{"formula": "yttrium monoaluminate", "sg": "P3m1", "xc": "r2SCAN", "formation energy [eV atom⁻¹]": -3.32, "measured": "YAlO3 (perovskite, Pnma): formation enthalpy -1813.4 kJ/mol, or -3.7589 eV/atom (298 K)"}
{"formula": "boron antimonide", "sg": "R-3m", "xc": "MACE-MPA-0 (machine-learned potential)", "mean atomic volume [Å³/atom]": 18.9}
{"formula": "Ti-Fe-Pt compound TiFePt2", "sg": "Fmmm", "xc": "HSE06", "net magnetization [μB/atom]": 0.82}
{"formula": "Nb-Ir-Cu compound Nb2IrCu", "sg": "P4/mmm", "xc": "PBEsol", "(ρλ)_ab [10⁻¹⁶ Ω m²]": 5.740, "product of resistivity and electron mean free path along the c direction [10⁻¹⁶ Ω m²]": 9.891, "ν_VRH": 0.348, "polycrystalline longitudinal elastic wave velocity v_l [km s⁻¹]": 5.082, "aggregate shear-wave velocity V_S [km s⁻¹]": 2.456, "θ_D^el [K]": 332.1}
{"formula": "ScRhCuSi2", "sg": "I-4m2", "xc": "r2SCAN", "mean atomic volume [Å³/atom]": 15.0}
{"formula": "Sn2In2STe4", "sg": "P-3m1", "xc": "rVV10", "lowest ω_opt(Γ) (< 0 if imaginary) [cm⁻¹]": -49.85}
{"formula": "CsTlInNbTe4", "sg": "I222", "xc": "mBEEF", "remark": "doubtful", "electron effective mass [m0]": 0.95}
{"formula": "CaGeO2S", "sg": "P4mm", "xc": "MACE-MPA-0 (machine-learned potential)", "modulus of rigidity (Hill average) [GPa]": 56.08, "Hill-averaged Young's modulus [GPa]": 140.0, "stiffness matrix element C11 [GPa]": 163.0, "stiffness matrix element C12 [GPa]": 69.32, "stiffness matrix element C13 [GPa]": 48.92, "stiffness matrix element C33 [GPa]": 173.5}
{"formula": "HfZr2Rh6Ga3", "sg": "Immm", "case": "at 2.5 GPa", "xc": "HSE06", "calculated band gap [eV]": 0.00}
{"formula": "rubidium thallium chloride (Rb3TlCl4)", "sg": "I4/mmm", "case": "+3% biaxial strain in the (100) plane, other dimensions held", "xc": "r2SCAN", "average nearest-neighbor distance ⟨d_NN⟩ [Å]": 3.282, "shortest bond length from Tl to its first coordination sphere [Å]": 3.281, "distance from Tl to its farthest first-shell neighbor [Å]": 3.380}
{"formula": "GaAsS4", "sg": "I-4", "case": "at 1.5 GPa", "xc": "r2SCAN", "remark": "without LO-TO splitting", "top zone-centre optical mode [cm⁻¹]": 415}
{"formula": "strontium niobium sulfide (SrNb2S6)", "sg": "C2/m", "xc": "PBEsol", "electron effective mass [m0]": 0.82}